ordered In0.5Ga0.5As, PKA on the As sublattice, CuAu-ordered zinc blende structure, bonded to 2 Ga and 2 In, 144-atom cell at 0 K, kicked about 3° off [1-1-1], 66° from pointing at a bonded neighbour, on a line that passes 2.3 Å from the As atom 3.7 Å ahead, one trajectory after a recoil of 10.9 eV; RPBE on r2SCAN geometries (remark: not checked against measurements); total formation energy of the relaxed residual defects: 5.08 eV
WSe2 (tungsten diselenide), PKA on the W sublattice, 2H polytype, bonded to 6 Se, 150-atom cell at 0 K, at r2SCAN+rVV10's lattice, kicked about 3° off [0001], 48° from pointing at a bonded neighbour, on a line that passes 0.2 Å from the Se atom 4.9 Å ahead, one trajectory after a recoil of 17.2 eV; RPBE on r2SCAN geometries (remark: not checked against measurements; run without spin, though a magnetic state lies lower); total formation energy of the relaxed residual defects: 8.10 eV